Computed values

zinc-blende Si0.5Ge0.5 [F-43m], vacant Si site, ordered alloy, ground-state structure in each charge state
functional: hybrid DFT (HSE06)
remark: the spin is unsure; not checked against measurements
(+1/0) charge transition level above the VBM at -1.5% hydrostatic volume change: 0.046 eV
(+1/0) charge transition level above the VBM at +1.5% hydrostatic volume change: 0.223 eV
Ev-referenced +1/0 charge-state transition energy at +2% biaxial strain in the (001) plane, most favourable orientation: 0.006 eV
(+1/0) charge transition level above the VBM at +1% strain under uniaxial stress along [110], most favorable defect orientation: 0.126 eV